Computed values

IrAl (Pm-3m), Ni on Al's site by r²SCAN -> net Bader charge of nickel 0.29 e, magnetic moment on the Ni atom 0.76 μ_B, relaxation volume ΔV_rel -2.1 Å^3, closest Ni-Ir contact 2.61 Å, closest Ni-Al contact 2.95 Å